Calculated properties

compound; case; theory; bond length from Ge to the ligand's alcohol O [Å]; bond length from Ge to the ligand's carboxyl O [Å]; bond length from Ge to hydroxide [Å]; bond length from Ge to water [Å]
uncharged aqueous species [Ge(C2H2O3)(OH)2(H2O)]; "trigonal bipyramidal, singlet, ligand bound by 1 alcohol O and 1 carboxyl O; ligand, in any protonation state: glycolate"; B3LYP-D4/C-PCM with no outer waters; 1.801; 1.904; 1.778; 2.094